Calculated properties

## CoSbTe (P2/m)
r2SCAN+rVV10 results
highest magnetic moment on any atom: 0.53 Bohr magnetons
net magnetization: 0.04 T
modulus of the electron spin polarization P(EF): 48 %
energy gain of the FM state over the most stable alternative spin configuration: 9 meV per magnetic atom

## cubic CaBa2TeO6 (Fm-3m)
HSEsol results
net spin moment: 0.0 μB per atom

## orthorhombic Pd6ZrMg5(1 2 3) surface (Immm)
r2SCAN results
E_surf: 1.2 J/m²

## monoclinic RhNi15Sr16O48 (Cm)
r2SCAN+U results
enthalpy of formation: -1.9 eV per atom

## orthorhombic ordered GaAl2O5 (Pnnm)
r2SCAN+rVV10 results
enthalpy of formation: -2.6 eV per atom

## Fe7Ge (I4/mmm), (101) surface
r2SCAN results
E_vac − EF: 4.3 eV

## rhombohedral Al3Ni4Mn (R-3m)
r2SCAN results
B0: 170 GPa

## monoclinic Zr4HfN4 (C2/m)
r2SCAN results
theoretical E_gap: 0.0 eV

## beta-tin monosulfide (Cmcm), aluminum interstitial
r2SCAN+rVV10, against HSE06's band edges results
min(ET − EV, EC − ET) for the deepest defect level: 0.22 eV

## rhombohedral TlBiS2 (thallium bismuth sulfide) (R-3m)
r2SCAN+rVV10 results
enthalpy of formation: -0.5 eV per atom

## monoclinic Zn3Te2Se (Cc)
r2SCAN results
volume: 27 Å^3/atom

## rhombohedral Ni3Gd(01-12) surface (R-3m)
r2SCAN results
E_surf: 1.8 J/m²

## tetragonal Nd5AsS4 (I4/mmm)
r2SCAN results
B0: 88 GPa

## HfNi4As2 (P42/mnm), (110) surface, no spin
r2SCAN results
E_surf: 1.5 J/m²

## tetragonal HgNa2SiTe4(3 2 1) surface (I-42m)
r2SCAN+rVV10 results
E_surf: 0.4 J/m²

## wurtzite-derived MoZn3N4
r2SCANh results
theoretical smallest direct gap: 3.49 eV
theoretical electronic band gap Eg with SOC included: 3.21 eV
density: 5.99 g/cc
energy relative to competing phases: -127 meV/atom